ωB97X-D3(BJ) predicts that gaseous Bi(OH) (name: hydroxobismuth) has a R_Bi–O of 2.068 Å.